Calculated properties

Compound & Symmetry & System & Method & Remark & Result \\
\hline
Bi4Se3SCl4 & Pm & - & vdW-DF-C09 & - & orientationally averaged effective hole mass (harmonic average) 1.725 m_e \\
Mg$_{2}$ZnCdTeSe$_{3}$ & #8 & - & WC & - & orientationally averaged effective hole mass (harmonic average) 0.413 m_e \\
Yb$_{3}$LuO$_{4}$Cl$_{4}$ & #6 & - & r2SCAN+D3(BJ) & - & orientationally averaged effective hole mass (harmonic average) 2.042 m_e; alloy formation enthalpy from the R$\bar{3}$m parent compounds YbOCl and LuOCl -0.125 meV per atom \\
Zr$_{2}$Sn$_{2}$S$_{7}$Se & #6 & - & r2SCAN+rVV10 & doubtful: the gap is so narrow that the bands may be inverted & orientationally averaged effective hole mass (harmonic average) 0.866 m_e \\
SrCaCr2O8 & I-4m2 & - & r2SCAN meta-GGA & doubtful & orientationally averaged effective hole mass (harmonic average) 4.945 m_e \\
MgCd$_{2}$Hg$_{2}$S$_{5}$ & #119 & - & DFT (PBEsol) & - & orientationally averaged effective hole mass (harmonic average) 0.240 m_e; G$_{VRH}$ 16.86 GPa; modulus of elasticity (Hill average) 46.23 GPa; C$_{11}$ 90.05 GPa; C$_{12}$ 38.58 GPa \\
Mg$_{2}$AgInS$_{4}$ & #8 & - & r2SCAN meta-GGA & doubtful & orientationally averaged effective hole mass (harmonic average) 0.942 m_e \\
CsRb$_{2}$Au$_{3}$As$_{2}$ & #166 & - & r2SCAN meta-GGA & - & orientationally averaged effective hole mass (harmonic average) 0.621 m_e; G$_{VRH}$ 9.41 GPa; modulus of elasticity (Hill average) 24.74 GPa; C$_{11}$ 31.56 GPa; C$_{12}$ 11.71 GPa; C$_{13}$ 18.55 GPa \\
InAl4Sb5 & Imm2 & - & r2SCAN+D4 & - & orientationally averaged effective hole mass (harmonic average) 0.201 m_e; median of the energy distribution of optical transitions 3.812 eV \\
BSe & #160 & 2D slab, 4 layers & TASK & - & orientationally averaged effective hole mass (harmonic average) 7.343 m_e \\
TaNbI$_{6}$Br$_{2}$ & #5 & - & rVV10 & doubtful: the gap is so narrow that the bands may be inverted & orientationally averaged effective hole mass (harmonic average) 0.718 m_e \\
KICl2 & P63/mmc & - & DFT (PBEsol) & - & orientationally averaged effective hole mass (harmonic average) 1.807 m_e; C$_{11}$ 11.30 GPa; C$_{12}$ 7.52 GPa; C$_{13}$ 10.75 GPa; C$_{33}$ 25.27 GPa \\
ordered In$_{0.5}$Ga$_{0.5}$Se & #2 & - & HLE16 & - & orientationally averaged effective hole mass (harmonic average) 0.420 m_e \\
Ge$_{6}$SnSi$_{3}$C$_{6}$ & #6 & - & DFT (PBEsol) & doubtful: the gap is so narrow that the bands may be inverted & orientationally averaged effective hole mass (harmonic average) 0.490 m_e \\
Rb$_{2}$CdZn$_{2}$S$_{4}$ & #12 & - & DFT (PBEsol) & doubtful & orientationally averaged effective hole mass (harmonic average) 0.916 m_e \\
AlSnO3 & P-31m & - & r2SCAN meta-GGA & - & orientationally averaged effective hole mass (harmonic average) 0.537 m_e \\